{"formula": "the reaction Ir(MeCp)(cod)* → Ir(cyclo[C(CH2)CHCHCHCH])(cod)* + H* on Ir(211) precovered with 1.1 (MeCp) per nm²", "case": "1.82 nm² cell, cod: 1,5-cyclooctadiene", "xc": "RPBE//rev-vdW-DF2", "transition-state energy referenced to the vapour-phase reactant [eV]": 0.38}
{"formula": "surface reaction (CH₃)₂NNH₂_ads → CH₃N(CH₂)NH₂_ads + H_ads on Ru(0001) with 9.8 × 10¹⁴ cm⁻² of preadsorbed CO", "case": "surface cell area 1.02 nm²", "xc": "rev-vdW-DF2", "remark": "this method missed its lab check on clean surfaces' barriers; the layer rearranges into a higher form than its reference, and a lower one may exist; any barrier to entering the layer is left out", "transition-state energy referenced to the vapour-phase reactant [eV]": -0.91}
{"formula": "elementary step Mo(C₆H₆)(CO)₃* → Mo(CO)₃* + C₆H₆* over Mo(110) in the presence of 9.1 preadsorbed NH species per nm²", "case": "surface cell area 1.75 nm²", "xc": "optB88-vdW//rev-vdW-DF2", "remark": "the same calculation in rev-vdW-DF2 missed its lab check on clean surfaces' barriers; counts from the reactant's rearranged layer; the top may be too high, as its layer is in a higher form than the reactant's; only an estimate, as no saddle converged", "transition-state energy referenced to the vapour-phase reactant [eV]": -1.42}
{"formula": "elementary step Rh(acac)3* → Rh(acac)2* + acac* on Rh(111) with 5.7 CO nm⁻² preadsorbed", "case": "1.57 nm² cell, acac: acetylacetonate", "xc": "RPBE//rev-vdW-DF2", "remark": "the saddle has no imaginary mode on a rigid slab; any barrier to entering the layer is left out; DFT didn't follow the whole path", "transition-state energy referenced to the vapour-phase reactant [eV]": 3.98}